When α-cerium dicarbide is calculated with r2SCAN meta-GGA, the ⟨V_Bader⟩(Ce) is 18.7 Å³ and the ⟨V_Bader⟩(C) is 13.9 Å³.
We ran r2SCAN meta-GGA on La3Au2Zn2Ge4 (Immm, orthorhombic) and found that its N(EF) including spin-orbit coupling is 0.43 per eV per atom.
We ran r2SCAN meta-GGA on TaZn3 (Pm-3m, cubic) and found that its optical reflectivity R at 450 nm is 44 %, its optical reflectivity R at 550 nm is 38 %, its optical reflectivity R at 633 nm is 39 % and its optical reflectivity R at 650 nm is 41 %.
We ran r2SCAN meta-GGA on CrCoPt2 (P4/mmm, tetragonal) and found that its bare plasma frequency ωpl is 4.62 eV, its RMS Fermi velocity is 4.42 ×10⁵ m/s, its ρ0 × λ is 11.5 ×10⁻¹⁶ Ω m², its lowest Drude plasma frequency is 4.21 eV, its max. plasma freq. is 4.81 eV and its ρλ product along the best axis is 10.7 ×10⁻¹⁶ Ω m².
When La2GaSi2 (Immm, orthorhombic) is calculated with r2SCAN meta-GGA, the C11 is 101 GPa, the C12 is 29.4 GPa, the C13 is 62.1 GPa, the C22 is 93.0 GPa, the C23 is 52.8 GPa and the C33 is 151 GPa.
We ran r2SCAN meta-GGA on CaZn2GaGe (Imm2, orthorhombic) and found that its NN Zn–Ge separation is 2.45 Å, its Zn–Zn nearest-neighbor distance is 2.52 Å, its NN Zn–Ga separation is 2.53 Å and its NN Ca–Ge separation is 3.16 Å.
We ran r2SCAN meta-GGA on Ni2AuSn2Sb2 (R-3m, rhombohedral) and found that its ⟨V_Bader⟩(Ni) is 13.9 Å³, its ⟨V_Bader⟩(Au) is 23.9 Å³, its ⟨V_Bader⟩(Sn) is 21.1 Å³ and its ⟨V_Bader⟩(Sb) is 23.9 Å³.
We ran r2SCAN+rVV10 shifted to the HSE06 gap on SrPbS2 (P4/mmm, tetragonal) and found that its refractive index perpendicular to the c axis at 589 nm is 3.52 and its refractive index for 589 nm light polarised parallel to the c-axis is 3.55.